Calculated properties

| crystal | system | theory | E_strain [meV atom⁻¹] | shear stress [GPa] |
|---|---|---|---|---|
| rutile SnO₂ | +2.25% shear deformation between [100] and [001] | rigid-ion Morse (force field) | 2.372 | 2.819 |